Simulation summary

Calculations on the reaction Si-N + H2O → Si-OH + H-N of one molecule with one Si-N bond in amorphous Si<sub>28</sub>B<sub>24</sub>N<sub>54</sub>C<sub>8</sub>H<sub>10</sub> cell representing SiBCN with 8 at.% H (at one representative 1.71 Å Si–N bond, attacked Si coordinated by 3 N and 1 C, leaving N by 1 H and 2 Si at 114° and 128° to that bond) with PBE0-D3(BJ) on r²SCAN+rVV10 geometries (remark: not checked against measurements; the glass is a bond-switching model; this glass's gap and easiest reactions may be those of defects) yield an encounter complex energy relative to the infinitely separated molecule and glass of -0.62 eV.
With rev-vdW-DF2 on r²SCAN+rVV10 geometries, we obtain for the reaction Si-Si + NH3 → Si-NH2 + H-Si of one molecule with one Si-Si bond in non-crystalline SiOₓ of composition x = 1.5 (Si<sub>44</sub>O<sub>66</sub> cell) (single reaction site chosen for low E<sub>TS</sub>, 2.42 Å bond, first shell of attacked Si: 2 O and 2 Si, of leaving Si: 2 O and 2 Si, θ at the leaving atom = 102°, 111° and 117° relative to the bond) (remark: not checked against measurements; the glass is a bond-switching model) an encounter complex energy relative to the infinitely separated molecule and glass of -0.20 eV.
Calculations on the reaction Si-H + HF → Si-F + H2 of one molecule with one Si-H bond in hydrogenated amorphous silicon carbonitride (SiCN:H) with 21% H (modelled as Si46N32C26H28) (at one 1.48 Å bond picked for a low product, with the attacked Si bonded to 1 H and 3 N, and the leaving H to 1 Si) with r²SCAN+rVV10 (remark: not checked against measurements; the glass is a bond-switching model; this glass's gap and easiest reactions may be those of defects) yield an encounter complex energy relative to the infinitely separated molecule and glass of -0.50 eV.
Calculations on the reaction Si-O + H2O → Si-OH + H-O of one molecule with one Si-O bond in glassy Zn<sub>2</sub>SiO<sub>4</sub> (reaction at Si in 4-fold O coordination, cleaving a representative 1.66 Å bond to O that is linked to 2 Si and 1 Zn at 120° and 121° to the cleaved bond) with r²SCAN+rVV10 (remark: not checked against measurements; a learned potential made the glass; other bonds change too; the search is unsure in glasses with a metal; includes a lasting rearrangement of the glass) yield an encounter complex energy relative to the infinitely separated molecule and glass of -0.17 eV.
Calculations on the reaction Si-O + HCl → Si-Cl + H-O of one molecule with one Si-O bond in organosilicate glass (SiCOH) with CH3/Si = 2/3 (Si<sub>27</sub>C<sub>18</sub>O<sub>45</sub>H<sub>54</sub> model) (single typical site: bond length 1.62 Å, Si under attack with 4 O neighbors, departing O with 2 Si neighbors and a bond angle of 145°) with r²SCAN on r²SCAN+rVV10 geometries (remark: not checked against measurements; the glass is a bond-switching model) yield an encounter complex energy relative to the infinitely separated molecule and glass of -0.15 eV.
With rev-vdW-DF2 on r²SCAN+rVV10 geometries, we obtain for the reaction Si-H + NH3 → Si-NH2 + H2 of one molecule with one Si-H bond in Si<sub>44</sub>N<sub>62</sub>H<sub>26</sub> model of a-SiN:H with 20% hydrogen content (attack at Si with bonds of 1.48 Å to H and 1.72, 1.73 and 1.75 Å to N, leaving H attached to 1 Si, at one 1.48 Å bond selected for a low-energy TS) (remark: not checked against measurements; the glass is a bond-switching model) an encounter complex energy relative to the infinitely separated molecule and glass of 0.24 eV.
Calculations on the reaction P-O + NH3 → P-NH2 + H-O of one molecule with one P-O bond in BPSG dielectric containing three boron and two phosphorus atoms per 14 silicon atoms (represented by Si<sub>28</sub>B<sub>6</sub>P<sub>4</sub>O<sub>75</sub>) (P–O scission at a site chosen as representative, 1.57 Å bond, target P bound to 4 O, leaving-group O shared by 1 P and 1 Si with a bridging angle of 138°) with rev-vdW-DF2 on r²SCAN+rVV10 geometries (remark: not checked against measurements; the glass is a bond-switching model; other bonds change too) yield an encounter complex energy relative to the infinitely separated molecule and glass of -0.38 eV.
Calculations on the reaction Si-O + H2O → Si-OH + H-O of one molecule with one Si-O bond in OSG (SiCOH) with one methyl group per three Si atoms (modeled as Si<sub>30</sub>C<sub>10</sub>O<sub>55</sub>H<sub>30</sub>) (single typical site: bond length 1.6 Å, Si under attack with 4 O neighbors, departing O with 2 Si neighbors and a bond angle of 145°) with r²SCAN on r²SCAN+rVV10 geometries (remark: not checked against measurements; the glass is a bond-switching model) yield an encounter complex energy relative to the infinitely separated molecule and glass of -0.21 eV.
Calculations on the reaction P-O + H2 → P-H + H-O of one molecule with one P-O bond in Si<sub>32</sub>P<sub>4</sub>O<sub>74</sub> supercell representing PSG with Si/P = 8 (for cleavage of an individual 1.58 Å P–O bond chosen for a low-lying transition state, target P bearing 4 O, departing O shared by 1 P and 1 Si, bridging angle 143°) with rev-vdW-DF2 on r²SCAN+rVV10 geometries (remark: not checked against measurements; the glass is a bond-switching model) yield an encounter complex energy relative to the infinitely separated molecule and glass of 0.00 eV.
Calculations on the reaction B-O + H2O → B-OH + H-O of one molecule with one B-O bond in borosilicate glass with an atomic ratio B:Si = 4:15 (modeled as Si<sub>30</sub>B<sub>8</sub>O<sub>72</sub>) (B–O scission at a site chosen as representative, 1.37 Å bond, target B bound to 3 O, leaving-group O shared by 1 B and 1 Si with a bridging angle of 130°) with r²SCAN on r²SCAN+rVV10 geometries (remark: not checked against measurements; the glass is a bond-switching model; other bonds change too) yield an encounter complex energy relative to the infinitely separated molecule and glass of -0.38 eV.
Calculations on the reaction Si-O + H2O → Si-OH + H-O of one molecule with one Si-O bond in amorphous HfSiO4 (at one 1.65 Å bond picked for a low transition state, with the attacked Si bonded to 4 O, and the leaving O to 1 Si and 2 Hf at angles of 102° and 127° to the bond) with r²SCAN on r²SCAN+rVV10 geometries (remark: not checked against measurements; a learned potential made the glass; other bonds change too; the search is unsure in glasses with a metal) yield an encounter complex energy relative to the infinitely separated molecule and glass of -0.46 eV.
Calculations on the reaction Si-N + NH3 → Si-NH2 + H-N of one molecule with one Si-N bond in glassy Si<sub>2</sub>N<sub>2</sub>O (reaction at one 1.87 Å bond selected for a low product state, where the attacked Si has 1 O and 3 N ligands and the departing N binds 3 Si at 89° and 153° to that bond) with PBE0-D3(BJ) on r²SCAN+rVV10 geometries (remark: not checked against measurements; a learned potential made the glass) yield an encounter complex energy relative to the infinitely separated molecule and glass of -0.60 eV.